{"formula": "hexagonal BN", "sg": "P-6m2", "case": "initialized in the P-6m2 phase", "xc": "PBEsol on HSE06 bands + SOC", "direction-averaged μe at 300 K [cm²/Vs]": 35.17, "μe in the basal plane at 300 K [cm²/Vs]": 50.74, "electron mobility parallel to c at 300 K [cm²/Vs]": 4.030, "hole mobility at 300 K averaged over x, y and z [cm²/Vs]": 91.47, "hole mobility within the (001) plane at 300 K [cm²/Vs]": 132.9, "hole mobility along the c axis at 300 K [cm²/Vs]": 8.559, "experimental value": "BN (cubic, F-43m): electron mobility = 200 cm²/(V s) (300 K), hole mobility = 500 cm²/(V s) (5e+18 carriers per cm³, Hall mobility, p-type), hole mobility = 500 cm²/(V s) (300 K, p-type, acceptor concentration 5e18 cm-3); BN (zincblende, F-43m): electron mobility = 200 cm²/(V s) (n-type, highest achieved, donor density 6e16 cm-3)"}
{"formula": "3C-SiC", "sg": "F-43m", "xc": "PBEsol on HSE06 bands + SOC", "direction-averaged μe at 300 K [cm²/Vs]": 2053, "electron mobility along the stress direction at 300 K [cm²/Vs]": 2053, "μn (⊥ stress, avg., 300 K) [cm²/Vs]": 2053, "hole mobility at 300 K averaged over x, y and z [cm²/Vs]": 168.7, "longitudinal hole mobility μh (along the stress, T = 300 K) [cm²/Vs]": 168.7, "mean hole mobility transverse to the applied stress at 300 K [cm²/Vs]": 168.7, "experimental value": "electron mobility = 1000 cm²/(V s) (3C, 300 K, Hall mobility), hole mobility = 0.004 m²/(V s) (3C, 300 K)"}
{"formula": "wurtzite GaN", "case": "under biaxial strain of -0.8% in the (11-20) plane", "xc": "PBEsol on HSE06 bands + SOC", "direction-averaged μe at 300 K [cm²/Vs]": 1528, "average electron mobility in the strained plane at 300 K [cm²/Vs]": 1468, "mobility of electrons along the normal to the strained plane at T = 300 K [cm²/Vs]": 1648, "hole mobility at 300 K averaged over x, y and z [cm²/Vs]": 78.31, "mean mobility of holes parallel to the strained plane at 300 K [cm²/Vs]": 90.44, "hole mobility perpendicular to the strained plane at 300 K [cm²/Vs]": 54.07, "experimental value": "unstrained GaN (P63mc): electron mobility = 900 cm²/(V s) (bulk material), hole mobility = 0.001 m²/(V s) (298 K, low field)"}